CH2C(O)CHC(CH2)O(a) → CH2C(O)CHC(CH)O(a) + H(a) on the Rh(111) surface with a preadsorbed oxygen density of 6.0 atoms/nm², cell cross-section 1.01 nm^2 by r2SCAN+rVV10//rev-vdW-DF2 (remark: the same calculation in rev-vdW-DF2 missed its lab check on clean surfaces' barriers; the slab's lower magnetic state isn't used) => activation barrier from the adsorbed reactant 1.44 eV, reverse activation barrier from the separately adsorbed products 0.28 eV, energy of the transition state less that on the clean surface, both relative to the gas 0.95 eV
monoclinic HfO2, carbon substituting for hafnium, defect charge -4, off-center C resembling an interstitial next to a vacancy, scattering by free carriers excluded, 1e20 defects per cm³, mean over crystal directions by r2SCAN + T-matrix and Boltzmann transport (remark: this method missed its lab check on dopants that give free carriers; the host's anharmonic force constants fit less well than usual) => lattice thermal conductivity at 300 K (with only the defect's mass change) 12.2 W/(m K)
the reaction CH2NC* → CHNC* + H* on Mo(111) by harmonic transition-state theory on r2SCAN+rVV10//rev-vdW-DF2 (remark: the same calculation in rev-vdW-DF2 missed its lab check on barriers) => log10 of the forward rate constant in s⁻¹ (200 °C) 10.1, log10 of the forward rate constant in s⁻¹ (300 °C) 10.6, log10 of the forward rate constant in s⁻¹ (400 °C) 11.0, log10 of the backward rate constant in s⁻¹ (300 °C, per site at unit coverages) 6.1
amorphous Al2O3 bearing 7.2 OH groups per square nanometer, surface Al atom (bonded to 4 O; 3.0 Å below the adsorbate-free surface's top heavy atom) beside reacted W(NtBu)2(NMe2)2 (turned into C12H31N4W (with H from the slab, on O)), adsorption density 0.45 nm⁻² by r2SCAN ΔSCF on r2SCAN+rVV10 geometries (remark: its lab check passed, but had no case like this; one small patch, and a learned potential made the glass; the surface is metastable, as it has a lower form; its calibration, in a metal, may not carry over; other products may be lower) => core-level Al 2p3/2 binding energy (from the vacuum level of the adsorbate-free surface, calibrated to one measured line) 79.34 eV